Task: estimate the HSE06 result for ZrSnPt2Se8 [P1].
Answer: computed Eg (direct) 1.526 eV

Q: What does TM give for rhombohedral Ba₂SrCu₃As₃ [R32] (R32-ordered, unlike-pair fraction 42%) (remark: doubtful: it includes the strain energy of another functional's geometry)?
A: The energy relative to the R32 ordering with 67% unlike pairs is -4.583 meV per atom.